According to PET-OMAD-S (machine-learned potential), ScGaN2 (#123) (fixed ScInN2 cell) has a second-order elastic constant C44 of 128.2 GPa.

At the DFT (PBE) level, B2 ZrRu (Pm-3m) shows a second-order elastic constant C44 of 68.95 GPa, a ν_VRH of 0.305, a speed of sound (longitudinal, polycrystalline) of 5.761 km/s, a speed of sound (shear waves, polycrystal) of 3.050 km/s and a Debye temperature from elastic wave velocities of 390.6 K.